DFT results

Calculations on RbIrS2 (R3m) with PET-OMat-S (machine-learned potential) yield an elastic constant C44 of 28.08 GPa, a ν_VRH of 0.264, an aggregate compressional wave velocity VP of 4.243 km/s, a shear sound speed (polycrystalline) of 2.404 km/s and a θD from the mean sound velocity of 285.6 K.
Calculations on Li5PS (P4/mmm) with GGA-PBEsol yield a mean atomic volume of 14 Å³/atom.
Calculations on Heusler AlRu₂Nb (+1.5% uniaxial strain along [111], other dimensions held) with GGA-PBEsol yield a softest optical mode frequency at q = 0 (negative if unstable) of 190.9 cm^-1.
Calculations on TlPbKBr₆ (P312, no. 149) with HSE (remark: doubtful) yield a directionally averaged hole effective mass (harmonic mean) of 4.182 m₀.
Calculations on K₂RbCsI₄ (P2/m, no. 10) (at 1 GPa) with DFT-LDA yield a mean atomic volume of 42 Å³/atom.
Calculations on Y4SbP2Se (P2/m) with GGA-PBEsol yield an E_f of -1.6 eV atom⁻¹.
With BLYP+D3(BJ)+SOC, we obtain for SbAsN₆ (R3, no. 146) (remark: without LO-TO splitting) a highest optical phonon frequency at Γ of 826 cm^-1.
With r²SCAN, we obtain for BaCdAl (I4/mmm) (on the lattice of BaMgAl) a DOS near EF (about ±0.2 eV) of 0.609 states/eV per atom.
With GGA-PBEsol, we obtain for Al₃CuNiIr (P4mm, no. 99) a softest optical mode frequency at q = 0 (negative if unstable) of 108.1 cm^-1.
With PET-OMat-S (machine-learned potential), we obtain for PbZnAg₂S₄ (I-4, no. 82) a mean atomic volume of 24 Å³/atom.
Calculations on InGa3Al4As8 (R3m) (on the lattice of InGa3Al4P8) with HSE yield a computed bandgap of 1.4 eV.
With r²SCAN, we obtain for TaVC (P31m) a DOS near EF (about ±0.2 eV) of 0.421 states/eV per atom.
Calculations on Nb₄AsP₃ (Pmm2, no. 25) (-4.5% biaxial strain in the (001) plane) with r²SCAN (remark: without LO-TO splitting) yield a highest optical phonon frequency at Γ of 406 cm^-1.
Calculations on GaAlTa₄ (I422, no. 97) with PET-MAD-S 1.6 (machine-learned potential) yield a bulk modulus of 169 GPa.
Calculations on Ga₃PtSr (I4mm, no. 107) with AM05 yield a mean atomic volume of 20 Å³/atom.
As measured, CdTe (F-43m) has a band gap of 1.49 eV (300 K). With r²SCAN, we obtain for zincblende cadmium(II) telluride (F-43m, no. 216) a computed lowest direct bandgap of 1.156 eV.
Calculations on NbTaGa₂Ba₂O₁₀ (P-1, no. 2) with DFT-LDA yield an average electron effective mass of 0.90 m₀.
With OFR2, we obtain for Rh4NiPtAl6 (I4/mmm) a DOS near EF (about ±0.4 eV) of 0.430 states/eV per atom.
With PET-OMat-S (machine-learned potential), we obtain for Mo₄NbSi (Amm2, no. 38) a bulk modulus of 217 GPa.
Calculations on InBSb2 (P-4m2) (+2% uniaxial strain along [100], other dimensions held) with r²SCAN+D4 yield a DOS near EF (about ±0.2 eV) of 0.085 states/eV per atom, an E(ε) − E(0) of 3.377 meV per atom and a uniaxial normal stress (compression negative) of 2.019 GPa.
With HSE, we obtain for Ga₄NAs₂P (I-42m, no. 121) a mean atomic volume of 19 Å³/atom.
Calculations on In₂CdTi₂Zr (I4/mmm, no. 139) with DFT-LDA yield a mean atomic volume of 19 Å³/atom.
Calculations on Li4BaSb2 (R-3m) with r²SCAN yield a softest optical mode frequency at q = 0 (negative if unstable) of 62.72 cm^-1.
Calculations on SnSiO4 (Cmmm) (-4.5% biaxial strain in the (001) plane, other dimensions held) with GW (G0W0 from r²SCAN) yield a computed lowest direct bandgap of 6.206 eV.